First-principles data

formula & case & method & Al 2p3/2 BE shift from the substrate signal [eV] \\
\hline
clean α-Al$_{2}$O$_{3}$(0001) surface & surface Al atom (bonded to 3 O, and to O of the adsorbate; 0.2 Å above the adsorbate-free surface's top heavy atom) beside intact adsorbed N2O, coverage = 0.73/nm2 & HSE06 ΔSCF on r2SCAN+rVV10 geometries & 0.31 \\